## the reaction CH2NH* → CH2N* + H* on Al/Co-terminated CoAl(110)
harmonic transition-state theory on optB88-vdW//rev-vdW-DF2 results
remark: the same calculation in rev-vdW-DF2 missed its lab check on barriers
decadic logarithm of the forward rate coefficient in s⁻¹ at 200 °C: 7.9
decadic logarithm of the forward rate coefficient in s⁻¹ at 300 °C: 8.9
decadic logarithm of the forward rate coefficient in s⁻¹ at 400 °C: 9.6
log10(k_rev/s⁻¹) at 300 °C, per site at unit coverages: 1.9
log10 of the fraction of gas-phase collisions with the surface that lead to reaction at 300 °C: 0.0

## CH3* → CH2* + H* on the Si-terminated NbSi2(10-12) surface
harmonic transition-state theory on rev-vdW-DF2 results
remark: this method missed its lab check on barriers; the barrier may be too low, as DFT didn't follow the whole path
decadic logarithm of the forward rate coefficient in s⁻¹ at 200 °C: 4.4
decadic logarithm of the forward rate coefficient in s⁻¹ at 300 °C: 5.9
decadic logarithm of the forward rate coefficient in s⁻¹ at 400 °C: 6.9
log10(k_rev/s⁻¹) at 300 °C, per site at unit coverages: 6.1

## SiClI* dissociation to SiCl* + I* over the hexagonal MoSi2(10-11) surface with Si termination
harmonic transition-state theory on r²SCAN+rVV10//rev-vdW-DF2 results
remark: the same calculation in rev-vdW-DF2 missed its lab check on barriers; the surface itself rearranges; the saddle has no imaginary mode on a rigid slab; the barrier may be too low, as DFT didn't follow the whole path
decadic logarithm of the forward rate coefficient in s⁻¹ at 200 °C: 9.7
decadic logarithm of the forward rate coefficient in s⁻¹ at 300 °C: 10.2
decadic logarithm of the forward rate coefficient in s⁻¹ at 400 °C: 10.6
log10(k_rev/s⁻¹) at 300 °C, per site at unit coverages: 4.4

## surface reaction CH2CNC_ads → CH2C_ads + CN_ads over Ru(0001)
harmonic transition-state theory on rev-vdW-DF2 results
remark: this method missed its lab check on barriers
decadic logarithm of the forward rate coefficient in s⁻¹ at 200 °C: 9.0
decadic logarithm of the forward rate coefficient in s⁻¹ at 300 °C: 9.8
decadic logarithm of the forward rate coefficient in s⁻¹ at 400 °C: 10.4
log10(k_rev/s⁻¹) at 300 °C, per site at unit coverages: 2.2

## the reaction HCN* → CN* + H* on Co/Si-terminated CoSi2(110)
harmonic transition-state theory on rev-vdW-DF2 results
remark: this method missed its lab check on barriers
decadic logarithm of the forward rate coefficient in s⁻¹ at 200 °C: 4.9
decadic logarithm of the forward rate coefficient in s⁻¹ at 300 °C: 6.4
decadic logarithm of the forward rate coefficient in s⁻¹ at 400 °C: 7.4
log10(k_rev/s⁻¹) at 300 °C, per site at unit coverages: 8.3
log10 of the fraction of gas-phase collisions with the surface that lead to reaction at 300 °C: 0.0

## CH2C(O)O* + O* -> CHC(O)O* + OH* on Rh (111)
harmonic transition-state theory on r²SCAN+rVV10//rev-vdW-DF2 results
remark: the same calculation in rev-vdW-DF2 missed its lab check on barriers; the slab's lower magnetic state isn't used
common logarithm of the rate constant of the forward reaction in s⁻¹ per site, at 200 °C and unit coverages: -4.8
common logarithm of the rate constant of the forward reaction in s⁻¹ per site, at 300 °C and unit coverages: -1.6
common logarithm of the rate constant of the forward reaction in s⁻¹ per site, at 400 °C and unit coverages: 0.6
log10(k_rev/s⁻¹) at 300 °C, per site at unit coverages: 2.5

## dissociation of adsorbed RuH(PF3) into adsorbed Ru(PF3) and adsorbed H on the Ru/Si-terminated (110) surface of CsCl-type RuSi
harmonic transition-state theory on RPBE//rev-vdW-DF2 results
decadic logarithm of the forward rate coefficient in s⁻¹ at 200 °C: 7.1
decadic logarithm of the forward rate coefficient in s⁻¹ at 300 °C: 8.2
decadic logarithm of the forward rate coefficient in s⁻¹ at 400 °C: 9.0
log10(k_rev/s⁻¹) at 300 °C, per site at unit coverages: 11.7

## reaction SiCH3* → CH3* + Si* on Si-terminated PtSi(011) (axes b < a < c)
harmonic transition-state theory on optB88-vdW//rev-vdW-DF2 results
remark: the same calculation in rev-vdW-DF2 missed its lab check on barriers
decadic logarithm of the forward rate coefficient in s⁻¹ at 200 °C: -2.1
decadic logarithm of the forward rate coefficient in s⁻¹ at 300 °C: 0.6
decadic logarithm of the forward rate coefficient in s⁻¹ at 400 °C: 2.5
log10(k_rev/s⁻¹) at 300 °C, per site at unit coverages: -2.2

## CH2CCH* + O* -> CH2CC* + OH* on Ir (211)
harmonic transition-state theory on rev-vdW-DF2 results
remark: this method missed its lab check on barriers
common logarithm of the rate constant of the forward reaction in s⁻¹ per site, at 200 °C and unit coverages: -4.6
common logarithm of the rate constant of the forward reaction in s⁻¹ per site, at 300 °C and unit coverages: -1.5
common logarithm of the rate constant of the forward reaction in s⁻¹ per site, at 400 °C and unit coverages: 0.7
log10(k_rev/s⁻¹) at 300 °C, per site at unit coverages: -2.9

## the reaction SiH2Cl* → SiHCl* + H* on Mo(321)
harmonic transition-state theory on RPBE//rev-vdW-DF2 results
decadic logarithm of the forward rate coefficient in s⁻¹ at 200 °C: 12.8
decadic logarithm of the forward rate coefficient in s⁻¹ at 300 °C: 12.9
decadic logarithm of the forward rate coefficient in s⁻¹ at 400 °C: 13.0
log10(k_rev/s⁻¹) at 300 °C, per site at unit coverages: 8.6

## surface reaction cyclo[C(CH2CH3)(SiI)CHCHCHCH](ads) → cyclo[C(CH2CH3)(Si)CHCHCHCH](ads) + I(ads) on NiSi(111) with mixed Ni/Si termination
harmonic transition-state theory on r²SCAN+rVV10//rev-vdW-DF2 results
remark: the same calculation in rev-vdW-DF2 missed its lab check on barriers; the saddle has no imaginary mode on a rigid slab; the surface itself rearranges; the barrier may be too low, as DFT didn't follow the whole path
decadic logarithm of the forward rate coefficient in s⁻¹ at 200 °C: 10.1
decadic logarithm of the forward rate coefficient in s⁻¹ at 300 °C: 10.7
decadic logarithm of the forward rate coefficient in s⁻¹ at 400 °C: 11.1
log10(k_rev/s⁻¹) at 300 °C, per site at unit coverages: 3.9

## SiF2N(CH3)2_ad → SiFN(CH3)2_ad + F_ad on δ-Ni2Si (100) (Ni-terminated, axes b < a < c)
harmonic transition-state theory on optB88-vdW//rev-vdW-DF2 results
remark: the same calculation in rev-vdW-DF2 missed its lab check on barriers
decadic logarithm of the forward rate coefficient in s⁻¹ at 200 °C: 1.5
decadic logarithm of the forward rate coefficient in s⁻¹ at 300 °C: 3.4
decadic logarithm of the forward rate coefficient in s⁻¹ at 400 °C: 4.8
log10(k_rev/s⁻¹) at 300 °C, per site at unit coverages: 9.6

## bond scission in MoO(HCl)(NH)Cl* to give MoO(NH)Cl* and HCl* on a β-Mo2N(001) slab terminated by Mo and N atoms
harmonic transition-state theory on r²SCAN+rVV10//rev-vdW-DF2 results
remark: the same calculation in rev-vdW-DF2 missed its lab check on barriers
decadic logarithm of the forward rate coefficient in s⁻¹ at 200 °C: 11.2
decadic logarithm of the forward rate coefficient in s⁻¹ at 300 °C: 11.5
decadic logarithm of the forward rate coefficient in s⁻¹ at 400 °C: 11.7
log10(k_rev/s⁻¹) at 300 °C, per site at unit coverages: 10.7

## CH3CHCHC* → CH2CHCHC* + H* on the Si-terminated tetragonal WSi2(112) surface
harmonic transition-state theory on r²SCAN+rVV10//rev-vdW-DF2 results
remark: the same calculation in rev-vdW-DF2 missed its lab check on barriers
decadic logarithm of the forward rate coefficient in s⁻¹ at 200 °C: 0.5
decadic logarithm of the forward rate coefficient in s⁻¹ at 300 °C: 2.7
decadic logarithm of the forward rate coefficient in s⁻¹ at 400 °C: 4.2

## Rh(CH2CHCH2)2(CH2CHCH)* → Rh(CH2CHCH2)2* + CH2CHCH* reaction on silicon-terminated MnP-type RhSi(011) (axes b < a < c)
harmonic transition-state theory on RPBE//rev-vdW-DF2 results
remark: the saddle has no imaginary mode on a rigid slab; the barrier may be too low, as DFT didn't follow the whole path
decadic logarithm of the forward rate coefficient in s⁻¹ at 200 °C: 8.7
decadic logarithm of the forward rate coefficient in s⁻¹ at 300 °C: 9.5
decadic logarithm of the forward rate coefficient in s⁻¹ at 400 °C: 10.1
log10(k_rev/s⁻¹) at 300 °C, per site at unit coverages: 0.6

## the reaction TaH(Cp)* → Ta(Cp)* + H* on Si-terminated TaSi2(10-12)
harmonic transition-state theory on rev-vdW-DF2 results
remark: this method missed its lab check on barriers
decadic logarithm of the forward rate coefficient in s⁻¹ at 200 °C: 7.9
decadic logarithm of the forward rate coefficient in s⁻¹ at 300 °C: 8.9
decadic logarithm of the forward rate coefficient in s⁻¹ at 400 °C: 9.6
log10(k_rev/s⁻¹) at 300 °C, per site at unit coverages: 9.1

## surface step HI* + O* → OH* + I* over Si-terminated Mo3Si(110)
harmonic transition-state theory on rev-vdW-DF2 results
remark: this method missed its lab check on barriers
common logarithm of the rate constant of the forward reaction in s⁻¹ per site, at 200 °C and unit coverages: 12.9
common logarithm of the rate constant of the forward reaction in s⁻¹ per site, at 300 °C and unit coverages: 12.8
common logarithm of the rate constant of the forward reaction in s⁻¹ per site, at 400 °C and unit coverages: 12.8
log10(k_rev/s⁻¹) at 300 °C, per site at unit coverages: 4.3

## elementary step Ti(NH2)Cl* → Ti(NH)Cl* + H* at the N/Ti-terminated (100) surface of TiN
harmonic transition-state theory on r²SCAN+rVV10//rev-vdW-DF2 results
remark: the same calculation in rev-vdW-DF2 missed its lab check on barriers; the barrier may be too low, as DFT didn't follow the whole path
decadic logarithm of the forward rate coefficient in s⁻¹ at 200 °C: 5.2
decadic logarithm of the forward rate coefficient in s⁻¹ at 300 °C: 6.5
decadic logarithm of the forward rate coefficient in s⁻¹ at 400 °C: 7.5
log10(k_rev/s⁻¹) at 300 °C, per site at unit coverages: 9.9

## elementary step CH3CH2C(O)CHCHCHCH* + * → CH3CH2C(O)CCHCHCH* + H* on Co(0001)
harmonic transition-state theory on RPBE//rev-vdW-DF2 results
decadic logarithm of the forward rate coefficient in s⁻¹ at 200 °C: 7.3
decadic logarithm of the forward rate coefficient in s⁻¹ at 300 °C: 8.4
decadic logarithm of the forward rate coefficient in s⁻¹ at 400 °C: 9.1
log10(k_rev/s⁻¹) at 300 °C, per site at unit coverages: 7.1

## the reaction CH3OH* → CH2OH* + H* on Pt(111)
harmonic transition-state theory on r²SCAN+rVV10//rev-vdW-DF2 results
remark: the same calculation in rev-vdW-DF2 missed its lab check on barriers
decadic logarithm of the forward rate coefficient in s⁻¹ at 200 °C: 7.5
decadic logarithm of the forward rate coefficient in s⁻¹ at 300 °C: 8.4
decadic logarithm of the forward rate coefficient in s⁻¹ at 400 °C: 9.1
log10(k_rev/s⁻¹) at 300 °C, per site at unit coverages: 4.4
log10 of the fraction of gas-phase collisions with the surface that lead to reaction at 300 °C: -1.5

## surface reaction SiBrCH3(a) → SiCH3(a) + Br(a) on the Si termination of TiSi(210) (unit cell axes b < c < a)
harmonic transition-state theory on optB88-vdW//rev-vdW-DF2 results
remark: the same calculation in rev-vdW-DF2 missed its lab check on barriers
decadic logarithm of the forward rate coefficient in s⁻¹ at 200 °C: 10.5
decadic logarithm of the forward rate coefficient in s⁻¹ at 300 °C: 10.8
decadic logarithm of the forward rate coefficient in s⁻¹ at 400 °C: 11.0
log10(k_rev/s⁻¹) at 300 °C, per site at unit coverages: 12.1

## the reaction CH3CH* → CH3* + CH* on Ni(111)
harmonic transition-state theory on r²SCAN+rVV10//rev-vdW-DF2 results
remark: the same calculation in rev-vdW-DF2 missed its lab check on barriers
decadic logarithm of the forward rate coefficient in s⁻¹ at 200 °C: 2.0
decadic logarithm of the forward rate coefficient in s⁻¹ at 300 °C: 3.9
decadic logarithm of the forward rate coefficient in s⁻¹ at 400 °C: 5.2
log10(k_rev/s⁻¹) at 300 °C, per site at unit coverages: 2.7

## elementary step CH2CN* + * → CHCN* + H* on W(110)
harmonic transition-state theory on RPBE//rev-vdW-DF2 results
decadic logarithm of the forward rate coefficient in s⁻¹ at 200 °C: 4.5
decadic logarithm of the forward rate coefficient in s⁻¹ at 300 °C: 6.0
decadic logarithm of the forward rate coefficient in s⁻¹ at 400 °C: 7.0
log10(k_rev/s⁻¹) at 300 °C, per site at unit coverages: 4.0

## elementary step Al(CH3)2Br* → Al(CH3)2* + Br* at the Al/Sc-terminated (111) surface of Al3Sc
harmonic transition-state theory on RPBE//rev-vdW-DF2 results
remark: the saddle is mainly another motion than the bond's breaking
decadic logarithm of the forward rate coefficient in s⁻¹ at 200 °C: 10.2
decadic logarithm of the forward rate coefficient in s⁻¹ at 300 °C: 10.6
decadic logarithm of the forward rate coefficient in s⁻¹ at 400 °C: 10.9
log10(k_rev/s⁻¹) at 300 °C, per site at unit coverages: 9.1
log10 of the fraction of gas-phase collisions with the surface that lead to reaction at 300 °C: -2.1

## CH2CHC* → CHCHC* + H* on the N-terminated ε-TaN(10-11) surface
harmonic transition-state theory on optB88-vdW//rev-vdW-DF2 results
remark: the same calculation in rev-vdW-DF2 missed its lab check on barriers
decadic logarithm of the forward rate coefficient in s⁻¹ at 200 °C: 1.8
decadic logarithm of the forward rate coefficient in s⁻¹ at 300 °C: 3.8
decadic logarithm of the forward rate coefficient in s⁻¹ at 400 °C: 5.3
log10(k_rev/s⁻¹) at 300 °C, per site at unit coverages: 1.8

## reaction 2 NH* → NH2* + N* on Hf/N-terminated HfN(100)
harmonic transition-state theory on r²SCAN+rVV10//rev-vdW-DF2 results
remark: the same calculation in rev-vdW-DF2 missed its lab check on barriers; the program warned about an electronic state; a lower minimum lies just before the saddle
common logarithm of the rate constant of the forward reaction in s⁻¹ per site, at 200 °C and unit coverages: 4.6
common logarithm of the rate constant of the forward reaction in s⁻¹ per site, at 300 °C and unit coverages: 5.8
common logarithm of the rate constant of the forward reaction in s⁻¹ per site, at 400 °C and unit coverages: 6.7

## the reaction AlI* + H* → Al* + HI* on Al-terminated Al3Ta(110)
harmonic transition-state theory on RPBE//rev-vdW-DF2 results
remark: the surface itself rearranges; probably too high; only an estimate, as no saddle converged
common logarithm of the rate constant of the forward reaction in s⁻¹ per site, at 200 °C and unit coverages: 4.1
common logarithm of the rate constant of the forward reaction in s⁻¹ per site, at 300 °C and unit coverages: 6.0
common logarithm of the rate constant of the forward reaction in s⁻¹ per site, at 400 °C and unit coverages: 7.3

## reaction CHNH2* → CHNH* + H* on Si-terminated ZrSi2(021) (axes c < a < b)
harmonic transition-state theory on rev-vdW-DF2 results
remark: this method missed its lab check on barriers
decadic logarithm of the forward rate coefficient in s⁻¹ at 200 °C: 6.2
decadic logarithm of the forward rate coefficient in s⁻¹ at 300 °C: 7.4
decadic logarithm of the forward rate coefficient in s⁻¹ at 400 °C: 8.2
log10(k_rev/s⁻¹) at 300 °C, per site at unit coverages: 3.7